Calculations on Mo3N2 (R-3m) with r²SCAN yield a nearest neighbours (Mo–N) of 2.13 Å.
Calculations on CrNb3S6 (P6322) with r²SCAN yield a nearest neighbours (Cr–S) of 2.42 Å and a nearest neighbours (Nb–S) of 2.47 Å.